Relaxed structures from a DFT study of Mg on Si's site at the Si core of the basal 30° Shockley partial in SiC (P63mc)

They can include metastable forms and reference structures, such as a clean host or a free molecule. Learned potentials proposed many of the starting structures, and made any amorphous part.

The defect in the dipole's cell (C448MgSi447, charge -1, net moment 1 μB), relaxed in r2SCAN:
896
Lattice="19.1785 -20.1684 -0.681 18.2296 20.1684 0.7312 0 0 12.3107" pbc="T T T"
Si 11.869 0.265 0.046
Si 20.809 -2.2 0.129
Si 26.174 -2.148 0.14
C 15.393 -0.33 0.086
C 17.275 -17.956 0.199
Si 20.837 -17.333 0.198
C 20.891 -5.354 0.235
Si 19.102 -4.729 0.225
C 19.042 -2.834 0.155
C 24.386 -2.795 0.189
Si 15.488 -2.219 0.192
C 15.555 -15.433 0.293
C 20.889 -15.442 0.251
Si 19.114 -14.809 0.264
C 19.141 -12.914 0.293
C 24.502 -12.927 0.312
Si 15.586 -12.288 0.329
Si 20.926 -12.29 0.291
C 15.593 -10.403 0.327
C 20.931 -10.399 0.3
Si 17.369 -9.772 0.302
Si 22.713 -9.762 0.318
C 17.36 -7.88 0.282
C 22.703 -7.862 0.309
Si 15.582 -7.261 0.298
Si 20.917 -7.244 0.278
C 15.56 -5.376 0.27
C 26.268 -5.307 0.345
Si 13.781 -4.756 0.311
Si 24.465 -4.689 0.267
C 13.739 -2.863 0.275
Si 10.25 -2.318 0.337
C 13.807 -12.901 0.37
C 10.258 -10.391 0.43
C 26.288 -10.403 0.378
Si 12.037 -9.775 0.378
Si 28.07 -9.762 0.443
C 12.033 -7.893 0.357
Si 10.254 -7.287 0.419
Si 26.279 -7.207 0.382
C 10.25 -5.414 0.422
C 28.064 -7.852 0.467
Si 8.48 -4.786 0.496
Si 29.907 -4.685 0.53
C 8.488 -2.907 0.536
C 31.684 -5.353 0.591
Si 8.668 0.248 0.592
C 3.225 -2.845 0.667
Si 5.001 -2.222 0.651
Si 31.805 -2.176 0.719
C 5.077 -0.328 0.749
C 30.081 -2.829 0.785
Si 3.328 0.312 0.779
Si 35.427 0.321 0.844
C 31.905 -0.281 0.864
Si 30.165 0.382 0.943
C 3.428 2.202 0.875
Si 7.051 2.788 0.938
C 8.849 2.115 0.989
Si 33.742 2.845 0.972
C 7.091 4.685 0.995
Si 5.304 5.339 0.964
Si 7.112 7.863 1.037
C 30.222 2.279 1.064
Si 10.698 5.298 1.12
Si 32.019 5.377 1.079
C 10.691 7.212 1.12
Si 28.485 2.975 1.16
C 28.492 4.833 1.174
Si 26.711 5.42 1.246
C 26.709 7.299 1.236
Si 12.473 7.855 1.203
Si 28.489 7.903 1.177
C 12.465 9.754 1.212
Si 24.928 10.397 1.23
C 24.931 12.279 1.225
Si 12.474 12.925 1.242
C 24.996 2.253 1.323
C 12.498 4.684 1.257
C 23.181 4.753 1.325
Si 16.078 5.349 1.327
Si 21.405 5.371 1.344
C 16.053 7.245 1.283
C 21.384 7.264 1.31
Si 17.829 7.875 1.304
Si 23.155 7.895 1.286
C 17.82 9.764 1.292
C 23.151 9.776 1.267
Si 14.25 10.391 1.259
Si 19.598 10.398 1.293
C 14.257 12.289 1.28
C 19.607 12.291 1.3
Si 17.831 12.915 1.308
Si 23.161 12.907 1.271
C 17.86 14.804 1.34
C 23.177 14.79 1.302
Si 16.087 15.439 1.339
Si 21.413 15.43 1.338
Si 25.075 0.348 1.434
C 14.34 2.19 1.421
C 19.704 2.216 1.428
Si 12.524 2.787 1.353
Si 17.918 2.836 1.426
Si 23.224 2.862 1.375
C 17.865 4.725 1.358
C 16.145 17.335 1.404
Si 17.93 17.963 1.419
C 23.336 -0.294 1.526
Si 19.805 0.32 1.533
C 18.01 19.859 1.5
C 18.055 -0.322 1.573
Si 14.451 0.298 1.599
C 19.935 -17.959 1.724
Si 18.169 -17.329 1.746
C 16.388 -2.846 1.73
C 21.71 -2.822 1.694
Si 18.145 -2.21 1.683
Si 23.481 -2.18 1.685
C 12.662 -0.352 1.693
C 18.218 -15.439 1.798
Si 16.447 -14.806 1.831
Si 21.793 -14.815 1.798
C 21.819 -12.917 1.828
Si 18.252 -12.29 1.837
Si 23.607 -12.293 1.848
C 18.259 -10.402 1.839
Si 20.038 -9.768 1.835
C 14.694 -7.881 1.846
C 20.028 -7.873 1.819
Si 18.246 -7.253 1.813
C 18.221 -5.365 1.776
C 23.573 -5.336 1.809
Si 16.439 -4.739 1.79
Si 21.776 -4.717 1.769
C 27.213 -2.715 1.782
Si 12.827 -2.234 1.806
C 16.472 -12.912 1.859
Si 12.925 -12.275 1.92
C 12.928 -10.397 1.91
C 23.609 -10.398 1.863
Si 14.703 -9.772 1.868
Si 25.393 -9.758 1.907
C 25.383 -7.851 1.91
Si 12.913 -7.267 1.884
Si 23.595 -7.229 1.852
C 12.893 -5.38 1.867
Si 11.113 -4.759 1.944
Si 27.19 -4.647 1.878
Si 9.365 -9.776 1.978
C 9.363 -7.899 1.964
Si 7.591 -7.278 2.023
Si 28.964 -7.217 2.022
C 7.6 -5.402 2.046
C 28.975 -5.313 2.038
C 11.066 -2.832 1.95
Si 5.841 -4.751 2.106
Si 7.667 -2.26 2.117
Si 32.589 -4.715 2.158
C 5.879 -2.857 2.164
Si 2.353 -2.209 2.218
Si 29.061 -2.129 2.153
C 7.829 -0.368 2.195
C 32.679 -2.82 2.254
Si 34.458 -2.198 2.281
C 2.425 -0.314 2.296
Si 0.671 0.318 2.321
Si 6.027 0.287 2.278
C 34.537 -0.302 2.378
Si 32.776 0.336 2.42
Si 27.633 0.556 2.365
C 6.127 2.175 2.445
Si 4.345 2.82 2.43
C 29.28 -0.27 2.482
C 32.856 2.227 2.513
C 4.396 4.713 2.487
Si 9.781 2.728 2.619
Si 31.103 2.878 2.591
C 9.792 4.646 2.624
C 31.132 4.764 2.632
Si 8.001 5.311 2.557
C 8.008 7.221 2.581
Si 9.793 7.853 2.648
C 27.62 2.376 2.723
Si 29.373 5.42 2.705
C 29.378 7.299 2.71
C 9.787 9.756 2.673
Si 11.569 10.396 2.741
Si 25.852 2.917 2.832
C 25.827 4.793 2.804
Si 13.396 5.33 2.798
Si 24.055 5.395 2.848
C 13.376 7.231 2.758
C 18.722 7.254 2.85
C 24.043 7.282 2.823
Si 15.155 7.867 2.809
Si 20.495 7.883 2.847
Si 25.819 7.902 2.781
C 15.145 9.759 2.805
C 20.488 9.769 2.83
C 25.816 9.777 2.761
Si 16.927 10.394 2.828
Si 22.264 10.401 2.811
C 11.57 12.302 2.767
C 16.935 12.29 2.842
C 22.271 12.289 2.812
Si 15.155 12.917 2.829
Si 20.498 12.914 2.84
C 11.607 2.136 2.895
C 22.353 2.231 2.933
Si 15.239 2.824 2.949
C 15.191 4.713 2.866
C 20.526 4.736 2.894
Si 18.746 5.36 2.89
C 15.186 14.807 2.862
C 20.522 14.8 2.871
Si 18.754 15.435 2.889
C 18.804 17.329 2.949
C 26.048 -0.247 2.992
Si 22.444 0.335 3.045
C 17.036 2.206 2.974
Si 20.576 2.847 2.953
C 15.401 -0.334 3.13
C 20.694 -0.311 3.091
Si 17.148 0.31 3.087
C 19.039 -2.834 3.237
C 24.442 -2.787 3.248
Si 20.804 -2.199 3.21
C 17.277 -17.955 3.279
Si 20.838 -17.333 3.274
C 20.89 -15.443 3.328
Si 19.115 -14.81 3.341
C 15.56 -5.377 3.344
C 20.888 -5.355 3.314
Si 19.1 -4.729 3.304
Si 24.476 -4.689 3.341
C 13.739 -2.867 3.331
Si 15.488 -2.223 3.256
Si 26.237 -2.12 3.255
Si 11.792 0.255 3.294
C 15.557 -15.431 3.373
C 19.142 -12.914 3.37
C 24.5 -12.924 3.389
Si 15.587 -12.288 3.406
Si 20.926 -12.29 3.368
C 15.593 -10.403 3.402
C 20.931 -10.4 3.377
Si 17.369 -9.772 3.378
Si 22.713 -9.764 3.396
C 12.033 -7.893 3.435
C 17.36 -7.88 3.357
C 22.701 -7.865 3.386
Si 15.582 -7.262 3.375
Si 20.915 -7.245 3.356
C 26.28 -5.297 3.416
Si 13.781 -4.758 3.383
C 13.809 -12.899 3.45
C 10.257 -10.39 3.509
C 26.288 -10.405 3.455
Si 12.037 -9.775 3.455
Si 28.071 -9.765 3.521
C 28.066 -7.854 3.543
Si 10.253 -7.288 3.487
Si 26.283 -7.208 3.455
C 10.248 -5.417 3.492
Si 8.477 -4.792 3.585
Si 29.892 -4.69 3.615
C 8.475 -2.918 3.646
Si 10.229 -2.317 3.597
C 31.674 -5.345 3.67
C 3.227 -2.845 3.739
C 29.942 -2.795 3.706
Si 5.003 -2.222 3.72
Si 31.759 -2.183 3.783
C 5.087 -0.327 3.793
Si 3.333 0.312 3.836
Si 8.595 0.263 3.841
C 31.868 -0.287 3.947
Si 35.431 0.322 3.926
C 3.431 2.202 3.95
Si 30.107 0.36 4.028
Si 7.037 2.803 4.022
Si 5.3 5.343 4.042
C 8.813 2.138 4.085
C 30.21 2.249 4.129
Si 33.745 2.847 4.053
C 7.083 4.695 4.074
Si 7.112 7.861 4.114
C 10.218 -0.507 4.159
Si 28.476 2.928 4.245
Si 10.7 5.298 4.194
Si 32.022 5.379 4.161
C 10.691 7.212 4.196
C 12.503 4.688 4.328
C 28.488 4.805 4.256
Si 26.713 5.413 4.325
C 26.71 7.295 4.314
Si 12.473 7.855 4.28
Si 28.488 7.905 4.257
C 12.466 9.754 4.29
C 23.151 9.775 4.345
Si 14.249 10.392 4.337
Si 24.928 10.398 4.307
C 24.931 12.281 4.301
Si 12.471 12.929 4.321
Si 23.161 12.908 4.346
C 24.997 2.26 4.395
Si 12.537 2.797 4.424
Si 23.224 2.863 4.449
C 17.863 4.725 4.436
C 23.182 4.753 4.402
Si 16.076 5.348 4.405
Si 21.405 5.372 4.421
C 16.052 7.245 4.36
C 21.385 7.264 4.388
Si 17.829 7.875 4.382
Si 23.155 7.895 4.363
C 17.82 9.764 4.37
Si 19.598 10.398 4.371
C 14.254 12.292 4.357
C 19.607 12.291 4.378
Si 17.83 12.914 4.386
C 17.86 14.803 4.419
C 23.178 14.791 4.374
Si 16.087 15.439 4.418
Si 21.414 15.43 4.413
Si 25.112 0.365 4.5
C 14.357 2.191 4.493
C 19.7 2.216 4.507
Si 17.914 2.835 4.505
C 16.154 17.333 4.489
Si 17.935 17.963 4.502
C 23.358 -0.29 4.584
Si 19.793 0.319 4.612
C 18.013 19.859 4.581
C 12.847 -0.367 4.75
C 18.036 -0.32 4.652
Si 14.536 0.297 4.661
C 19.939 -17.96 4.802
Si 18.172 -17.33 4.824
Si 21.78 -4.717 4.842
C 16.375 -2.843 4.808
C 21.725 -2.821 4.761
Si 18.134 -2.21 4.76
Si 23.503 -2.177 4.751
C 18.219 -15.439 4.877
Si 16.449 -14.806 4.91
Si 21.79 -14.812 4.877
C 16.472 -12.911 4.938
C 21.817 -12.915 4.906
Si 18.252 -12.29 4.914
Si 23.606 -12.294 4.926
C 18.258 -10.402 4.917
C 23.609 -10.399 4.941
Si 14.707 -9.778 4.946
Si 20.037 -9.769 4.913
C 14.704 -7.894 4.924
C 20.025 -7.874 4.896
Si 18.244 -7.253 4.891
Si 23.595 -7.231 4.926
C 12.927 -5.419 4.944
C 18.216 -5.365 4.854
C 23.576 -5.337 4.879
Si 16.433 -4.738 4.868
C 27.192 -2.73 4.878
Si 12.872 -2.261 4.88
Si 12.925 -12.274 4.998
C 12.928 -10.396 4.988
Si 25.393 -9.76 4.983
C 9.366 -7.892 5.042
C 25.385 -7.85 4.984
Si 12.93 -7.287 4.962
Si 11.154 -4.838 5.018
Si 27.186 -4.657 4.966
C 11.166 -3.009 5.02
Si 9.366 -9.772 5.056
Si 7.59 -7.279 5.103
Si 28.963 -7.223 5.103
C 7.592 -5.406 5.126
C 28.972 -5.322 5.116
Si 5.831 -4.757 5.184
Si 32.584 -4.72 5.237
C 5.847 -2.87 5.244
Si 7.604 -2.251 5.199
Si 29.019 -2.143 5.222
C 32.647 -2.826 5.31
Si 2.363 -2.209 5.296
Si 34.443 -2.202 5.35
C 7.617 -0.358 5.296
C 2.445 -0.314 5.372
C 34.534 -0.305 5.45
Si 0.681 0.317 5.398
Si 5.931 0.303 5.369
C 29.164 -0.26 5.534
Si 32.775 0.328 5.487
C 6.103 2.188 5.525
Si 4.335 2.832 5.511
C 32.853 2.221 5.587
C 4.389 4.72 5.565
Si 8.003 5.311 5.634
Si 9.8 2.741 5.686
Si 31.098 2.861 5.66
C 9.798 4.652 5.7
C 31.13 4.753 5.704
C 8.009 7.22 5.659
Si 9.793 7.85 5.726
C 9.788 9.754 5.75
C 27.591 2.37 5.793
Si 29.373 5.418 5.775
C 13.374 7.229 5.836
C 29.379 7.296 5.785
C 25.817 9.778 5.839
Si 11.569 10.395 5.819
C 11.57 12.301 5.845
C 10.245 -0.516 5.899
Si 25.837 2.924 5.907
C 15.189 4.712 5.947
C 25.822 4.796 5.883
Si 13.393 5.327 5.879
Si 24.052 5.398 5.926
C 18.722 7.254 5.927
C 24.043 7.283 5.901
Si 15.154 7.866 5.887
Si 20.495 7.883 5.924
Si 25.819 7.902 5.858
C 15.145 9.758 5.882
C 20.488 9.769 5.908
Si 16.926 10.394 5.906
Si 22.264 10.401 5.888
C 16.935 12.29 5.919
C 22.272 12.29 5.89
Si 15.154 12.917 5.907
Si 20.499 12.914 5.917
C 15.184 14.807 5.939
C 20.524 14.801 5.948
C 25.945 -0.287 6.047
C 11.638 2.154 5.955
C 22.357 2.229 6.008
Si 15.235 2.823 6.03
Si 20.578 2.846 6.029
C 20.528 4.735 5.971
Si 18.747 5.36 5.967
Si 18.756 15.436 5.967
C 18.813 17.33 6.027
Si 22.452 0.333 6.11
C 17.033 2.206 6.057
C 15.392 -0.33 6.241
C 20.699 -0.312 6.16
Si 11.869 0.265 6.201
Si 17.143 0.311 6.185
Si 27.589 0.549 6.156
C 19.039 -2.835 6.306
C 24.42 -2.803 6.325
Si 15.487 -2.219 6.347
Si 20.805 -2.201 6.278
Si 26.205 -2.146 6.343
C 17.275 -17.957 6.354
Si 20.838 -17.333 6.354
C 15.555 -15.435 6.449
C 20.89 -15.442 6.407
Si 19.115 -14.809 6.42
C 19.142 -12.914 6.448
Si 20.925 -12.291 6.446
C 17.36 -7.88 6.437
Si 20.915 -7.246 6.431
C 15.559 -5.376 6.425
C 20.888 -5.357 6.387
Si 19.1 -4.73 6.378
Si 24.467 -4.699 6.419
C 13.739 -2.863 6.43
C 13.807 -12.903 6.526
C 24.501 -12.929 6.467
Si 15.586 -12.289 6.485
C 15.592 -10.404 6.482
C 20.93 -10.4 6.455
C 26.287 -10.408 6.531
Si 12.037 -9.775 6.534
Si 17.369 -9.773 6.457
Si 22.712 -9.764 6.472
C 12.033 -7.893 6.513
C 22.701 -7.866 6.461
Si 15.581 -7.262 6.453
Si 26.281 -7.214 6.534
C 26.273 -5.306 6.493
Si 13.78 -4.756 6.466
Si 10.25 -2.318 6.492
C 10.257 -10.392 6.586
Si 28.069 -9.769 6.598
C 28.063 -7.863 6.619
Si 10.253 -7.287 6.574
C 10.25 -5.414 6.577
C 31.675 -5.35 6.75
Si 8.48 -4.786 6.652
Si 29.891 -4.698 6.69
C 8.488 -2.907 6.691
C 29.935 -2.803 6.734
Si 8.668 0.248 6.747
C 3.227 -2.846 6.823
Si 5.002 -2.222 6.807
Si 31.755 -2.199 6.856
C 5.078 -0.328 6.905
Si 3.329 0.312 6.935
C 31.881 -0.301 7.007
Si 35.425 0.32 7.001
C 3.429 2.202 7.031
Si 30.138 0.332 7.096
C 8.849 2.115 7.144
Si 7.051 2.788 7.093
Si 33.742 2.842 7.129
C 7.091 4.684 7.15
Si 5.304 5.338 7.119
C 30.203 2.237 7.199
Si 32.019 5.374 7.235
Si 7.112 7.86 7.191
Si 28.48 2.961 7.315
C 28.491 4.822 7.329
Si 10.698 5.298 7.276
C 10.69 7.211 7.276
Si 28.489 7.902 7.334
C 12.498 4.684 7.412
Si 26.711 5.415 7.402
C 16.053 7.245 7.437
C 26.709 7.295 7.391
Si 12.473 7.854 7.358
Si 23.155 7.894 7.442
C 12.466 9.753 7.367
C 17.82 9.764 7.447
C 23.151 9.775 7.423
Si 14.249 10.391 7.415
Si 19.598 10.398 7.448
Si 24.928 10.397 7.385
C 14.255 12.29 7.436
C 24.931 12.279 7.38
Si 12.472 12.926 7.401
Si 23.161 12.907 7.426
C 24.995 2.25 7.476
Si 12.524 2.787 7.508
Si 23.223 2.861 7.529
C 17.865 4.725 7.513
C 23.182 4.751 7.48
Si 16.078 5.349 7.482
Si 21.405 5.37 7.499
C 21.385 7.263 7.465
Si 17.829 7.875 7.459
C 19.607 12.291 7.455
Si 17.831 12.914 7.463
C 17.86 14.803 7.494
C 23.178 14.79 7.457
Si 16.087 15.438 7.494
Si 21.414 15.43 7.493
Si 25.067 0.344 7.594
C 14.34 2.189 7.577
C 19.704 2.215 7.583
Si 17.918 2.836 7.582
C 16.152 17.333 7.555
Si 17.933 17.963 7.573
C 18.055 -0.322 7.727
C 23.33 -0.3 7.673
Si 19.804 0.319 7.687
C 18.01 19.859 7.655
C 21.703 -2.826 7.833
Si 18.144 -2.211 7.837
Si 23.472 -2.189 7.823
C 12.662 -0.352 7.849
Si 14.451 0.298 7.754
C 19.935 -17.959 7.879
Si 18.169 -17.33 7.901
C 18.221 -5.366 7.931
Si 16.439 -4.74 7.945
Si 21.773 -4.72 7.918
C 16.388 -2.847 7.885
C 18.218 -15.439 7.954
Si 16.448 -14.806 7.986
Si 21.793 -14.816 7.954
C 16.472 -12.913 8.014
C 21.819 -12.918 7.983
Si 18.252 -12.291 7.992
Si 23.606 -12.295 8.003
C 18.259 -10.402 7.995
C 23.607 -10.401 8.018
Si 14.702 -9.772 8.024
Si 20.038 -9.769 7.991
C 14.694 -7.881 8.002
C 20.028 -7.873 7.974
Si 12.913 -7.267 8.039
Si 18.246 -7.253 7.968
Si 23.593 -7.234 8.003
C 12.893 -5.38 8.022
C 23.568 -5.343 7.956
Si 27.184 -4.664 8.043
C 27.189 -2.734 7.951
Si 12.827 -2.234 7.962
Si 12.924 -12.277 8.075
C 12.928 -10.398 8.065
Si 9.365 -9.777 8.133
Si 25.391 -9.764 8.059
C 9.363 -7.9 8.119
C 25.38 -7.86 8.058
Si 11.114 -4.759 8.099
C 11.066 -2.832 8.106
Si 7.591 -7.278 8.179
Si 28.961 -7.228 8.177
C 7.6 -5.402 8.201
C 28.967 -5.34 8.185
Si 5.841 -4.751 8.261
Si 32.588 -4.721 8.317
C 5.88 -2.857 8.32
Si 7.667 -2.26 8.273
Si 29.06 -2.189 8.305
C 32.671 -2.828 8.377
Si 2.353 -2.209 8.373
Si 34.447 -2.203 8.42
C 7.829 -0.368 8.351
Si 6.028 0.287 8.433
C 2.425 -0.314 8.451
C 34.529 -0.306 8.527
Si 0.671 0.318 8.475
Si 27.63 0.528 8.521
C 29.268 -0.308 8.645
Si 32.762 0.32 8.573
C 6.128 2.174 8.6
Si 4.346 2.82 8.586
C 4.396 4.712 8.643
C 32.849 2.216 8.662
Si 31.094 2.857 8.737
Si 8.001 5.31 8.713
C 8.008 7.22 8.736
Si 9.782 2.728 8.774
C 9.792 4.645 8.779
C 31.128 4.751 8.779
Si 9.792 7.851 8.804
C 9.787 9.754 8.829
C 27.617 2.356 8.877
Si 29.371 5.414 8.859
C 13.376 7.23 8.913
C 29.378 7.294 8.864
Si 25.819 7.9 8.936
C 25.816 9.776 8.916
Si 11.57 10.393 8.896
C 11.57 12.296 8.923
Si 25.852 2.91 8.987
C 15.191 4.713 9.022
C 20.527 4.735 9.049
C 25.828 4.787 8.958
Si 13.396 5.33 8.953
Si 18.746 5.36 9.045
Si 24.056 5.393 9.003
C 18.722 7.254 9.005
C 24.044 7.28 8.978
Si 15.155 7.865 8.964
Si 20.495 7.883 9.002
C 15.146 9.756 8.959
C 20.488 9.769 8.985
Si 16.927 10.393 8.983
Si 22.264 10.401 8.966
C 16.937 12.288 8.997
C 22.271 12.289 8.967
Si 15.156 12.914 8.985
Si 20.498 12.913 8.995
C 15.188 14.804 9.016
C 20.522 14.8 9.026
Si 18.754 15.435 9.044
C 26.033 -0.262 9.138
C 11.607 2.135 9.051
C 17.037 2.205 9.13
C 22.354 2.228 9.087
Si 15.239 2.824 9.104
Si 20.577 2.845 9.108
C 18.804 17.329 9.103
C 20.693 -0.312 9.244
Si 17.148 0.31 9.242
Si 22.444 0.331 9.199
C 15.402 -0.334 9.285
C 17.274 -17.956 9.431
Si 20.838 -17.334 9.43
C 19.039 -2.835 9.39
C 24.383 -2.795 9.373
Si 15.489 -2.223 9.412
Si 20.805 -2.202 9.36
Si 26.176 -2.157 9.414
Si 11.792 0.255 9.45
C 15.555 -15.434 9.525
C 20.89 -15.443 9.484
Si 19.115 -14.81 9.496
C 19.142 -12.914 9.526
C 24.5 -12.925 9.544
Si 20.926 -12.29 9.524
C 20.931 -10.4 9.532
Si 17.369 -9.773 9.534
C 17.361 -7.88 9.513
C 22.702 -7.865 9.541
Si 15.582 -7.262 9.53
Si 20.916 -7.245 9.511
C 15.561 -5.376 9.5
C 20.889 -5.355 9.468
Si 13.782 -4.758 9.539
Si 19.1 -4.729 9.458
Si 24.465 -4.693 9.488
C 13.74 -2.867 9.487
C 13.808 -12.902 9.602
Si 15.586 -12.289 9.56
C 15.593 -10.404 9.557
C 26.287 -10.405 9.61
Si 12.037 -9.776 9.61
Si 22.713 -9.764 9.551
C 12.033 -7.893 9.59
Si 10.253 -7.288 9.642
Si 26.278 -7.219 9.605
C 10.248 -5.417 9.648
C 26.262 -5.33 9.554
C 10.257 -10.39 9.664
Si 28.071 -9.765 9.678
C 28.064 -7.857 9.701
Si 8.477 -4.792 9.741
Si 29.913 -4.706 9.744
C 30.037 -2.895 9.689
C 31.692 -5.375 9.829
C 8.475 -2.918 9.802
Si 10.229 -2.317 9.753
C 3.226 -2.845 9.894
Si 5.003 -2.222 9.876
Si 31.74 -2.212 9.919
C 5.086 -0.327 9.948
Si 3.332 0.311 9.991
Si 8.595 0.263 9.996
C 31.867 -0.305 10.101
Si 35.427 0.32 10.077
C 3.431 2.202 10.105
Si 30.107 0.333 10.207
C 8.813 2.138 10.24
Si 7.037 2.803 10.178
Si 33.741 2.844 10.203
C 7.083 4.695 10.229
Si 5.3 5.343 10.198
C 10.219 -0.507 10.315
C 30.211 2.244 10.278
Si 10.7 5.298 10.35
Si 32.02 5.374 10.31
Si 7.111 7.862 10.27
Si 28.476 2.917 10.401
C 28.487 4.8 10.409
C 10.691 7.211 10.352
Si 12.473 7.854 10.436
Si 28.488 7.904 10.411
C 12.466 9.753 10.446
C 12.503 4.688 10.483
Si 26.713 5.411 10.48
C 16.053 7.244 10.515
C 21.384 7.264 10.543
C 26.71 7.293 10.468
Si 17.829 7.875 10.537
Si 23.155 7.895 10.518
C 17.82 9.763 10.525
C 23.151 9.775 10.5
Si 14.252 10.387 10.493
Si 19.598 10.397 10.526
Si 24.928 10.398 10.462
C 14.261 12.282 10.513
C 19.607 12.29 10.533
C 24.931 12.28 10.456
Si 12.48 12.917 10.479
Si 17.831 12.914 10.541
Si 23.161 12.908 10.502
C 23.178 14.791 10.53
C 14.357 2.191 10.649
C 24.997 2.26 10.551
Si 12.538 2.797 10.58
Si 23.225 2.862 10.604
C 17.864 4.724 10.592
C 23.181 4.753 10.557
Si 16.076 5.348 10.56
Si 21.405 5.371 10.576
C 17.86 14.803 10.573
Si 16.087 15.437 10.571
Si 21.413 15.43 10.568
C 16.146 17.332 10.635
C 23.356 -0.291 10.739
Si 25.114 0.363 10.653
C 19.702 2.214 10.662
Si 17.915 2.834 10.66
Si 17.929 17.962 10.653
C 18.01 19.859 10.734
C 18.037 -0.32 10.808
Si 14.536 0.297 10.816
Si 19.795 0.318 10.767
C 21.714 -2.821 10.918
Si 18.138 -2.21 10.916
Si 23.489 -2.181 10.902
C 12.847 -0.367 10.905
C 19.937 -17.96 10.957
Si 18.169 -17.331 10.978
C 18.218 -15.44 11.031
Si 21.79 -14.811 11.032
Si 18.245 -7.253 11.046
C 18.218 -5.365 11.01
C 23.575 -5.336 11.036
Si 16.434 -4.738 11.024
Si 21.779 -4.716 10.998
C 16.377 -2.843 10.964
C 26.954 -2.808 10.966
Si 12.873 -2.261 11.036
Si 16.447 -14.806 11.064
C 16.471 -12.912 11.092
C 21.817 -12.915 11.061
Si 18.252 -12.29 11.07
Si 23.606 -12.293 11.082
C 12.929 -10.396 11.142
C 18.259 -10.402 11.072
C 23.608 -10.398 11.097
Si 14.707 -9.778 11.101
Si 20.038 -9.768 11.068
Si 25.392 -9.759 11.14
C 14.705 -7.894 11.079
C 20.027 -7.873 11.052
C 25.384 -7.851 11.141
Si 12.93 -7.287 11.117
Si 23.596 -7.229 11.083
C 12.927 -5.419 11.099
Si 27.136 -4.642 11.098
Si 12.925 -12.275 11.151
Si 9.366 -9.773 11.211
C 9.366 -7.892 11.197
Si 11.154 -4.838 11.173
C 11.167 -3.009 11.175
Si 7.589 -7.279 11.258
Si 28.96 -7.204 11.258
C 7.592 -5.406 11.281
C 28.963 -5.294 11.266
Si 5.831 -4.757 11.34
Mg 28.929 -2.184 11.331
Si 32.589 -4.725 11.388
C 5.846 -2.87 11.399
Si 7.604 -2.252 11.355
C 32.651 -2.829 11.463
Si 2.36 -2.209 11.45
Si 34.44 -2.203 11.499
C 7.617 -0.358 11.451
C 2.443 -0.314 11.527
Si 5.931 0.303 11.524
C 34.537 -0.306 11.603
Si 0.679 0.317 11.552
Si 32.779 0.327 11.637
C 6.103 2.188 11.68
C 32.853 2.222 11.739
Si 4.335 2.832 11.666
C 4.389 4.72 11.721
C 29.211 -0.118 11.766
Si 9.8 2.741 11.842
Si 31.099 2.866 11.812
Si 8.003 5.311 11.79
C 8.008 7.221 11.814
C 9.798 4.653 11.856
C 31.13 4.757 11.856
Si 29.373 5.419 11.927
C 29.378 7.297 11.938
Si 9.793 7.851 11.882
C 9.787 9.754 11.907
C 27.586 2.385 11.956
C 25.819 4.801 12.038
Si 13.393 5.327 12.034
C 13.375 7.228 11.992
Si 15.155 7.865 12.043
Si 25.819 7.902 12.012
C 15.146 9.755 12.039
C 25.817 9.778 11.993
Si 11.568 10.397 11.975
Si 22.264 10.401 12.044
C 11.567 12.302 12.001
C 22.272 12.291 12.045
C 10.245 -0.516 12.054
C 11.638 2.154 12.11
Si 25.836 2.928 12.063
C 15.189 4.712 12.103
C 20.528 4.735 12.127
Si 18.747 5.359 12.122
Si 24.051 5.399 12.08
C 18.722 7.254 12.083
C 24.042 7.285 12.056
Si 20.495 7.883 12.079
C 20.488 9.769 12.063
Si 16.927 10.393 12.061
C 16.937 12.288 12.075
Si 15.157 12.914 12.061
Si 20.499 12.914 12.072
C 15.189 14.805 12.095
C 20.523 14.801 12.104
Si 18.755 15.436 12.122
C 25.947 -0.278 12.2
C 17.034 2.206 12.212
C 22.358 2.229 12.164
Si 15.236 2.823 12.185
Si 20.579 2.845 12.185
C 18.807 17.33 12.181
C 20.702 -0.311 12.319
Si 17.144 0.311 12.34
Si 22.456 0.332 12.267
Si 27.601 0.556 12.328
